Formula, Symmetry, Functional, V/N [Å³/atom]
Al3As2GaP2, Amm2, PET-OMat-S (machine-learned potential), 22